{"formula": "monoclinic P21/c ZrO2 co-doped with Y (6.25%) and Nb (6.25%) on the cation sublattice", "case": "stress-free, one quasi-random Zr28Y2Nb2O64 cell", "xc": "r²SCAN", "remark": "not checked against measurements", "shortest pseudocubic lattice parameter [angstrom]": 5.158, "length of the middle pseudocubic axis [angstrom]": 5.230, "maximum pseudocubic lattice parameter [angstrom]": 5.337}
{"formula": "monoclinic (P21/c) ZrO2 with Gd on 6.25% and Ce on 3.12% of cation sites and compensating vacancies on 1.56% of O sites", "case": "stress-free, one quasi-random Zr29Gd2CeO63 cell", "xc": "r²SCAN", "remark": "not checked against measurements", "shortest pseudocubic lattice parameter [angstrom]": 5.185, "length of the middle pseudocubic axis [angstrom]": 5.251, "maximum pseudocubic lattice parameter [angstrom]": 5.348}
{"formula": "monoclinic (P21/c) HfO2 with La on 6.25% of the cation sites and Ta on 6.25% of the cation sites", "case": "stress-free, one quasi-random Hf28La2Ta2O64 cell", "xc": "HSE", "remark": "not checked against measurements", "shortest pseudocubic lattice parameter [angstrom]": 5.162, "length of the middle pseudocubic axis [angstrom]": 5.197, "maximum pseudocubic lattice parameter [angstrom]": 5.340}
{"formula": "Hf0.5Zr0.5O2 in the tetragonal P42/nmc phase with 9.38% yttrium and 9.38% phosphorus substitution on the cation sublattice", "case": "stress-free, one quasi-random Hf13Zr13Y3P3O64 cell", "xc": "HSE", "remark": "not checked against measurements; the tetragonal cell is distorted, and is tetragonal only on average", "shortest pseudocubic lattice parameter [angstrom]": 5.086, "length of the middle pseudocubic axis [angstrom]": 5.138, "maximum pseudocubic lattice parameter [angstrom]": 5.192}
{"formula": "antipolar orthorhombic ZrO2 (space group Pbca) in which aluminum and scandium substitute for 3.12% and 3.12% of the cations, respectively, and 1.56% of the oxygen sites are left empty to compensate", "case": "stress-free, one quasi-random Zr30AlScO63 cell", "xc": "r2SCAN+rVV10", "remark": "not checked against measurements", "shortest pseudocubic lattice parameter [angstrom]": 5.025, "length of the middle pseudocubic axis [angstrom]": 5.081, "maximum pseudocubic lattice parameter [angstrom]": 5.242}
{"formula": "(In, Nb):ZrO2, antipolar orthorhombic Pbca, In/(all cations) = 6.25%, Nb/(all cations) = 6.25%", "case": "stress-free, one quasi-random Zr28In2Nb2O64 cell", "xc": "r²SCAN", "remark": "not checked against measurements", "shortest pseudocubic lattice parameter [angstrom]": 5.038, "length of the middle pseudocubic axis [angstrom]": 5.094, "maximum pseudocubic lattice parameter [angstrom]": 5.262}
{"formula": "antipolar orthorhombic (Pbca) Hf0.5Zr0.5O2 with Al on 6.25% of the cation sites and compensating vacancies on 1.56% of the O sites", "case": "clamped to the polar phase's (001) plane at 0% biaxial strain, in its own lowest orientation, one quasi-random Hf15Zr15Al2O63 cell", "xc": "r²SCAN", "remark": "not checked against measurements", "shortest pseudocubic lattice parameter [angstrom]": 5.010, "length of the middle pseudocubic axis [angstrom]": 5.030, "maximum pseudocubic lattice parameter [angstrom]": 5.261}
{"formula": "non-polar orthorhombic (Pbcn) HfO2 with Al on 3.12% of the cation sites and Nb on 3.12% of the cation sites", "case": "stress-free, one quasi-random Hf30AlNbO64 cell", "xc": "r²SCAN", "remark": "not checked against measurements", "shortest pseudocubic lattice parameter [angstrom]": 4.886, "length of the middle pseudocubic axis [angstrom]": 5.199, "maximum pseudocubic lattice parameter [angstrom]": 5.720}
{"formula": "non-polar orthorhombic (Pbcn) HfO2 with Si on 6.25% of the cation sites, with the dopants filling adjacent cation planes in turn, normal to the polar phase's b axis", "case": "stress-free, Hf30Si2O64 cell", "xc": "GGA-PBEsol", "remark": "not checked against measurements", "shortest pseudocubic lattice parameter [angstrom]": 4.868, "length of the middle pseudocubic axis [angstrom]": 5.144, "maximum pseudocubic lattice parameter [angstrom]": 5.656}
{"formula": "polar orthorhombic (Pca21) Hf0.5Zr0.5O2 with Ca on 3.12% of the cation sites and compensating vacancies on 1.56% of the O sites", "case": "clamped to the polar phase's (001) plane at -1% biaxial strain, in its own lowest orientation, one quasi-random Zr16Hf15CaO63 cell", "xc": "GGA-PBEsol", "remark": "not checked against measurements", "shortest pseudocubic lattice parameter [angstrom]": 4.988, "length of the middle pseudocubic axis [angstrom]": 5.111, "maximum pseudocubic lattice parameter [angstrom]": 5.192}
{"formula": "HfO2 in the polar orthorhombic Pca2_1 phase", "case": "clamped to the polar phase's (111) plane at +3% biaxial strain, in its own lowest orientation", "xc": "r²SCAN", "remark": "not checked against measurements", "shortest pseudocubic lattice parameter [angstrom]": 5.095, "length of the middle pseudocubic axis [angstrom]": 5.105, "maximum pseudocubic lattice parameter [angstrom]": 5.326}
{"formula": "antipolar orthorhombic (Pbca) ZrO2 doped with 6.25 cat.% Ge", "case": "clamped to the polar phase's (001) plane at -3% biaxial strain, in its own lowest orientation, one quasi-random Zr30Ge2O64 cell", "xc": "r²SCAN", "remark": "not checked against measurements", "shortest pseudocubic lattice parameter [angstrom]": 4.901, "length of the middle pseudocubic axis [angstrom]": 5.159, "maximum pseudocubic lattice parameter [angstrom]": 5.269}
{"formula": "(Sc, Ta):Hf0.5Zr0.5O2, antipolar orthorhombic Pbca, Sc/(all cations) = 6.25%, Ta/(all cations) = 6.25%", "case": "stress-free, one quasi-random Hf14Zr14Sc2Ta2O64 cell", "xc": "r²SCAN", "remark": "not checked against measurements", "shortest pseudocubic lattice parameter [angstrom]": 5.011, "length of the middle pseudocubic axis [angstrom]": 5.069, "maximum pseudocubic lattice parameter [angstrom]": 5.236}
{"formula": "t-ZrO2 (space group P42/nmc) with 6.25% Al on cation sites, 1.56% compensating V_O and 3.12% uncompensated V_O, each per O site", "case": "stress-free, one quasi-random Zr30Al2O61 cell", "xc": "r²SCAN", "remark": "not checked against measurements", "shortest pseudocubic lattice parameter [angstrom]": 5.065, "length of the middle pseudocubic axis [angstrom]": 5.066, "maximum pseudocubic lattice parameter [angstrom]": 5.194}
{"formula": "(La, Mo):HfO2, antipolar orthorhombic Pbca, La/(all cations) = 6.25%, Mo/(all cations) = 3.12%", "case": "stress-free, one quasi-random Hf29La2MoO64 cell", "xc": "r2SCAN+rVV10", "remark": "not checked against measurements", "shortest pseudocubic lattice parameter [angstrom]": 5.033, "length of the middle pseudocubic axis [angstrom]": 5.085, "maximum pseudocubic lattice parameter [angstrom]": 5.244}
{"formula": "ZrO2 with the monoclinic P21/c structure, Sc acceptors on 6.25% of the cation sublattice, O-site vacancies (1.56%) providing charge compensation", "case": "clamped to the polar phase's (111) plane at +1% biaxial strain, in its own lowest orientation, one quasi-random Zr30Sc2O63 cell", "xc": "r2SCAN+rVV10", "remark": "not checked against measurements", "shortest pseudocubic lattice parameter [angstrom]": 4.959, "length of the middle pseudocubic axis [angstrom]": 5.103, "maximum pseudocubic lattice parameter [angstrom]": 5.316}
{"formula": "6.25 cat.% Ga + 6.25 cat.% Sc co-doped tetragonal Hf0.5Zr0.5O2 (P42/nmc) with compensating O vacancies on 3.12% of O sites", "case": "stress-free, one quasi-random Hf14Zr14Ga2Sc2O62 cell", "xc": "r2SCAN+rVV10", "remark": "not checked against measurements", "shortest pseudocubic lattice parameter [angstrom]": 5.066, "length of the middle pseudocubic axis [angstrom]": 5.080, "maximum pseudocubic lattice parameter [angstrom]": 5.083}
{"formula": "monoclinic (P21/c) ZrO2 with La on 12.5% of the cation sites and compensating vacancies on 3.12% of the O sites", "case": "clamped to the polar phase's (001) plane at 0% biaxial strain, in its own lowest orientation, one quasi-random Zr28La4O62 cell", "xc": "LDA", "remark": "not checked against measurements", "shortest pseudocubic lattice parameter [angstrom]": 5.094, "length of the middle pseudocubic axis [angstrom]": 5.204, "maximum pseudocubic lattice parameter [angstrom]": 5.327}
{"formula": "Ca:HfO2 in the antipolar Pbca phase, 3.12 cation% Ca, with compensating V_O on 1.56% of O sites", "case": "clamped to the polar phase's (001) plane at +2% biaxial strain, in its own lowest orientation, one quasi-random Hf31CaO63 cell", "xc": "LDA", "remark": "not checked against measurements", "shortest pseudocubic lattice parameter [angstrom]": 4.881, "length of the middle pseudocubic axis [angstrom]": 5.080, "maximum pseudocubic lattice parameter [angstrom]": 5.289}
{"formula": "monoclinic P21/c Hf0.5Zr0.5O2 co-doped with Ga (12.5%) and Nb (12.5%) on the cation sublattice", "case": "stress-free, one quasi-random Hf12Zr12Ga4Nb4O64 cell", "xc": "LDA", "remark": "not checked against measurements", "shortest pseudocubic lattice parameter [angstrom]": 5.021, "length of the middle pseudocubic axis [angstrom]": 5.079, "maximum pseudocubic lattice parameter [angstrom]": 5.230}
{"formula": "Nd:HfO2 in the non-polar Pbcn phase, with Nd on 6.25% of cation sites and compensating V_O on 1.56% of O sites", "case": "stress-free, one quasi-random Hf30Nd2O63 cell", "xc": "GGA-PBEsol", "remark": "not checked against measurements", "shortest pseudocubic lattice parameter [angstrom]": 4.970, "length of the middle pseudocubic axis [angstrom]": 5.204, "maximum pseudocubic lattice parameter [angstrom]": 5.652}
{"formula": "HfO2 in the tetragonal P42/nmc structure with Fe replacing 6.25% of the cations, charge-balanced by vacancies on 1.56% of the O sites", "case": "stress-free, one quasi-random Hf30Fe2O63 cell", "xc": "GGA-PBEsol", "remark": "not checked against measurements; the tetragonal cell is distorted, and is tetragonal only on average", "shortest pseudocubic lattice parameter [angstrom]": 5.054, "length of the middle pseudocubic axis [angstrom]": 5.072, "maximum pseudocubic lattice parameter [angstrom]": 5.161}
{"formula": "HfO2 in the tetragonal P42/nmc structure with In replacing 12.5% of the cations, charge-balanced by vacancies on 3.12% of the O sites", "case": "stress-free, one quasi-random Hf28In4O62 cell", "xc": "HSE", "remark": "not checked against measurements; the tetragonal cell is distorted, and is tetragonal only on average", "shortest pseudocubic lattice parameter [angstrom]": 5.091, "length of the middle pseudocubic axis [angstrom]": 5.095, "maximum pseudocubic lattice parameter [angstrom]": 5.144}
{"formula": "B:HfO2 in the antipolar Pbca phase, 6.25 cation% B, with compensating V_O on 1.56% of O sites", "case": "stress-free, one quasi-random Hf30B2O63 cell", "xc": "GGA-PBEsol", "remark": "not checked against measurements", "shortest pseudocubic lattice parameter [angstrom]": 5.025, "length of the middle pseudocubic axis [angstrom]": 5.028, "maximum pseudocubic lattice parameter [angstrom]": 5.201}
{"formula": "Bi:ZrO2 in the antipolar Pbca phase, 18.8 cation% Bi, with compensating V_O on 4.69% of O sites", "case": "stress-free, one quasi-random Zr26Bi6O61 cell", "xc": "LDA", "remark": "not checked against measurements", "shortest pseudocubic lattice parameter [angstrom]": 5.032, "length of the middle pseudocubic axis [angstrom]": 5.121, "maximum pseudocubic lattice parameter [angstrom]": 5.287}
{"formula": "tetragonal (P42/nmc) ZrO2 with S on 3.12% of the anion sites", "case": "stress-free, Zr32O62S2 cell", "xc": "HSE", "remark": "not checked against measurements; the tetragonal cell is distorted, and is tetragonal only on average", "shortest pseudocubic lattice parameter [angstrom]": 5.129, "length of the middle pseudocubic axis [angstrom]": 5.140, "maximum pseudocubic lattice parameter [angstrom]": 5.292}
{"formula": "orthorhombic Pbca (antipolar) HfO2 doped with Sc at a 6.25% cation-site fraction and O-deficient through 1.56% compensating and 3.12% uncompensated O-site vacancies", "case": "stress-free, one quasi-random Hf30Sc2O61 cell", "xc": "LDA", "remark": "not checked against measurements", "shortest pseudocubic lattice parameter [angstrom]": 4.945, "length of the middle pseudocubic axis [angstrom]": 4.990, "maximum pseudocubic lattice parameter [angstrom]": 5.165}
{"formula": "tetragonal (P42/nmc) Hf0.5Zr0.5O2 with Ga on 6.25% of the cation sites and compensating vacancies on 1.56% of the O sites", "case": "clamped to the polar phase's (001) plane at 0% biaxial strain, in its own lowest orientation, one quasi-random Hf15Zr15Ga2O63 cell", "xc": "LDA", "remark": "not checked against measurements; the tetragonal cell is distorted, and is tetragonal only on average", "shortest pseudocubic lattice parameter [angstrom]": 4.986, "length of the middle pseudocubic axis [angstrom]": 5.013, "maximum pseudocubic lattice parameter [angstrom]": 5.185}
{"formula": "Mg:ZrO2 in the antipolar Pbca phase, 3.12 cation% Mg, with compensating V_O on 1.56% of O sites", "case": "clamped to the polar phase's (001) plane at -1% biaxial strain, in its own lowest orientation, one quasi-random Zr31MgO63 cell", "xc": "r²SCAN", "remark": "not checked against measurements", "shortest pseudocubic lattice parameter [angstrom]": 5.019, "length of the middle pseudocubic axis [angstrom]": 5.130, "maximum pseudocubic lattice parameter [angstrom]": 5.224}
{"formula": "ZrO2 with the monoclinic P21/c structure, Zn acceptors on 3.12% of the cation sublattice, O-site vacancies (1.56%) providing charge compensation", "case": "clamped to the polar phase's (001) plane at -2% biaxial strain, in its own lowest orientation, one quasi-random Zr31ZnO63 cell", "xc": "r²SCAN", "remark": "not checked against measurements", "shortest pseudocubic lattice parameter [angstrom]": 4.968, "length of the middle pseudocubic axis [angstrom]": 5.174, "maximum pseudocubic lattice parameter [angstrom]": 5.399}
{"formula": "antipolar orthorhombic (Pbca) ZrO2 with Si on 12.5% of the cation sites", "case": "stress-free, one quasi-random Zr28Si4O64 cell", "xc": "r2SCAN+rVV10", "remark": "not checked against measurements", "shortest pseudocubic lattice parameter [angstrom]": 5.018, "length of the middle pseudocubic axis [angstrom]": 5.089, "maximum pseudocubic lattice parameter [angstrom]": 5.168}
{"formula": "antipolar orthorhombic (Pbca) ZrO2 with Y on 6.25% of the cation sites and compensating vacancies on 1.56% of the O sites, with the dopants filling adjacent cation planes in turn, normal to the polar phase's c axis", "case": "stress-free, Zr30Y2O63 cell", "xc": "r²SCAN", "shortest pseudocubic lattice parameter [angstrom]": 5.063, "length of the middle pseudocubic axis [angstrom]": 5.125, "maximum pseudocubic lattice parameter [angstrom]": 5.277}